Simulation summary

trigonal scandium gallium sulfide (ScGaS3) in P3m1, at 0.5 GPa
functional: PW91
calculated energy gap: 1.31 eV

molybdenum(IV) selenide, 2D sheet
functional: DFT (LDA)
remark: without LO-TO splitting
highest phonon wavenumber at q = 0 (without LO–TO splitting): 360 1/cm

tetragonal cesium potassium chromium fluoride (Cs2KCrF7) in P4/mbm
functional: PBE+U
cell parameter a: 8.407 Å
lattice constant c: 6.335 Å

rhombohedral Al2AsSb in R3m
functional: DFT-PBE
cell volume per atom: 26.8 Å^3/atom

monoclinic Pd4SiGe3 in Pm
functional: DFT (LDA)
density of states within about 0.2 eV of the Fermi energy: 0.246 states/eV per atom

cubic rubidium triiodoplumbate
functional: DFT-PBEsol
enthalpy of formation: -1.10 eV atom⁻¹

monoclinic SiSn in Cm, +1% biaxial strain in the (001) plane
functional: DFT-PBEsol
remark: doubtful
density of states within about 0.4 eV of the Fermi energy: 0.429 states/eV per atom
total energy per atom referenced to zero strain: 0.820 meV per atom

monoclinic GeSi3 in C2
functional: Tersoff (force field)
lowest q = 0 optical phonon frequency ν_opt (minus sign if imaginary): 150.5 1/cm

monoclinic indium gallium aluminum oxide (InGaAl2O6) in Cm, -3% biaxial strain in the (010) plane
functional: DFT-r2SCAN
total energy per atom referenced to zero strain: 21.58 meV per atom
⟨σ∥⟩ (tension positive): -10.78 GPa

W2Se3S, sheet, -2% biaxial strain in its plane
functional: Stillinger-Weber (force field)
total energy per atom referenced to zero strain: 12.16 meV per atom
average in-plane stress (tensile positive): -3.326 N/m

rhombohedral nickel monoxide in R-3m, +2% uniaxial strain along [11-20]
functional: PET-OMat-S (machine-learned potential)
total energy per atom referenced to zero strain: 2.511 meV per atom
σ (uniaxial, tension positive): 4.415 GPa

monoclinic Cd2SSe in Cm, Cm order with 50% unlike pairs
functional: DFT-PBE
enthalpy of formation: -0.62 eV atom⁻¹

monoclinic indium(II) selenide in C2/m, +0.75% biaxial strain in the (010) plane
functional: PBE+D3(BJ)
largest In–ligand distance in the first coordination shell: 2.819 Å
strain along the (010) plane normal: -0.477 %

cubic barium titanium oxide in Pm-3m, +2.25% shear strain between [110] and [001]
functional: rigid-ion Morse (force field)
total energy per atom referenced to zero strain: 2.644 meV per atom
σ_shear: 2.937 GPa

monoclinic GeSiO4 in C2
functional: DFT-PBE
remark: doubtful
reciprocal of the direction-averaged inverse hole effective mass: 3.357 m₀

cubic Ti-Mn-Os compound Ti2MnOs in Fm-3m, at 6 GPa
functional: DFT-PBE
cell volume per atom: 13.7 Å^3/atom